DFT results

Compound	Space group	Method	N(E) within ~0.4 eV of E_F [states/eV per atom]
TiSn3S6Te2	P3m1	r²SCAN+SOC	0.247